Calculated properties

Compound; System; Functional; Remark; Result
bare Mo(110) surface; "O atom (in C4O4W; bonded to C) of the adsorbed product of the step W(CO)5* → W(CO)4* + CO* (earlier: W(CO)6 dissociates at its bond to CO), coverage 0.89 per nm²"; r2SCAN ΔSCF on r2SCAN+rVV10 geometries; "its lab check passed, but had no case like this; the product may have lower forms; a charge-transfer final state, so the main line may lie higher"; Fermi-referenced O 1s XPS binding energy calibrated to a single measured peak 532.21 eV
amorphous HfO2 with 6.7 OH groups/nm²; "surface O atom (bonded to 2 H and Hf; donating an H bond to O; 1.0 Å below the adsorbate-free surface's top heavy atom) beside reacted HF (split into F (on Hf) and H (on O)), coverage 0.84 per nm²"; HSE06 ΔSCF on r2SCAN+rVV10 geometries; "its lab check passed, but had no case like this; one small patch, and a learned potential made the glass; other products may be lower"; "O 1s core ionization energy (relative to the vacuum level of the surface with no adsorbate, calibrated using one experimental peak) 538.19 eV; binding energy offset of the oxygen 1s photoemission peak from the substrate's own peak 3.84 eV"
hydroxylated α-cristobalite SiO2(101) (single silanols, 4.9 OH/nm²); "surface O atom (bonded to H and Si, and to Hf of the adsorbate; level with the adsorbate-free surface's top heavy atom) beside the adsorbed product of the step O-Hf(C5H5)(NMe2)2* + NH3 → O-Hf(NH2)(NMe2)2* + CpH (earlier: HfCp(NMe2)3 binds at O-H and loses NMe2 as HNMe2), coverage 0.61 per nm²"; HSE06 ΔSCF on r2SCAN+rVV10 geometries; "its lab check passed, but had no case like this; the product may have lower forms"; "O 1s core ionization energy (relative to the vacuum level of the surface with no adsorbate, calibrated using one experimental peak) 538.96 eV; binding energy offset of the oxygen 1s photoemission peak from the substrate's own peak 1.01 eV"
bare α-Al2O3(0001); "surface O atom (bonded to 5 Al; 2.1 Å below the adsorbate-free surface's top heavy atom) beside reacted SiH2Cl2 (split into SiH2 (on O) and 2 × Cl (on Al)), coverage 0.73 per nm²"; PBEsol ΔSCF on r2SCAN+rVV10 geometries; "its lab check passed, but had no case like this; other products may be lower"; "O 1s core ionization energy (relative to the vacuum level of the surface with no adsorbate, calibrated using one experimental peak) 535.94 eV; binding energy offset of the oxygen 1s photoemission peak from the substrate's own peak 0.47 eV"